Computed values

Within ωB97X-D3(BJ), gaseous AsH2(NHtBu)⁺ (doublet, cation of: (tert-butylamino)arsine) (remark: the ion is at best metastable) is found to have a central atom–ligand distance d(As–H) of 1.511 angstrom, an As–N separation of 1.826 angstrom, a ∠H–As–H of 101 degrees, a smallest H–As–N bond angle of 96 degrees and a largest hydrogen–arsenic–nitrogen bond angle of 99 degrees. Within ωB97X-D3(BJ), gaseous AsH(vinyl)⁺ (singlet, cation of: hydrido(vinyl)arsenic) is found to have a central atom–ligand distance d(As–H) of 1.520 angstrom, a central atom–ligand distance d(As–C) of 1.843 angstrom and a C–As–H angle of 97 degrees. gaseous AsH(CF3) (name: hydrido(trifluoromethyl)arsenic) was studied in ωB97X-D3(BJ), where its As–H separation equals 1.519 angstrom, its As–C separation equals 2.001 angstrom and its C–As–H angle equals 91 degrees. Within ωB97X-D3(BJ), gaseous AsH⁺ (doublet, cation of: arsenic monohydride) is found to have an As–H separation of 1.527 angstrom. gaseous AsHPh⁺ (singlet, cation of: hydrido(phenyl)arsenic) was studied in ωB97X-D3(BJ), where its central atom–ligand distance d(As–H) equals 1.523 angstrom, its central atom–ligand distance d(As–C) equals 1.827 angstrom and its C–As–H angle equals 96 degrees. Within ωB97X-D3(BJ), gaseous AsH2Me⁺ (doublet, cation of: methylarsine) is found to have a central atom–ligand distance d(As–H) of 1.496 angstrom, an As–C separation of 1.912 angstrom, a C–As–H angle of 114 degrees and a ∠H–As–H of 109 degrees. gaseous AsHMe⁺ (singlet, cation of: hydrido(methyl)arsenic) was studied in ωB97X-D3(BJ), where its central atom–ligand distance d(As–H) equals 1.523 angstrom, its As–C separation equals 1.892 angstrom and its C–As–H angle equals 95 degrees. gaseous AsH2(OtBu)⁺ (doublet, cation of: (tert-butoxy)arsine) was studied in ωB97X-D3(BJ) (remark: the ion is at best metastable), where its central atom–ligand distance d(As–H) equals 1.504 angstrom, its As–O separation equals 1.700 angstrom, its ∠H–As–H equals 108 degrees, its smallest H–As–O bond angle equals 101 degrees and its largest hydrogen–arsenic–oxygen bond angle equals 110 degrees.